| Compound | Symmetry | Functional | Reflectance (450 nm) [%] | Reflectance (550 nm) [%] | Reflectance (633 nm) [%] | Reflectance (650 nm) [%] |
|---|---|---|---|---|---|---|
| cattierite (cobalt disulphide) | - | r²SCAN | 41 | 36 | 35 | 34 |
| GaIn2Pt2 | Immm | r²SCAN | 49 | 54 | 57 | 57 |
| ordered Sr0.5Ca0.5PtGa | P-3m1 | r²SCAN | 55 | 55 | 56 | 57 |
| Sn3La5As | P6_3/mcm | r²SCAN | 42 | 47 | 44 | 43 |
| Pt4Sc3Ge4 | Immm | r²SCAN | 45 | 49 | 51 | 51 |
| In4Au4Ba | P4_2/nmc | r²SCAN | 63 | 66 | 65 | 65 |
| TiAg3Te4 | P-43m | r2SCAN+rVV10 | 22 | 34 | 30 | 29 |
| GaInZn | F-43m | r²SCAN | 83 | 86 | 87 | 87 |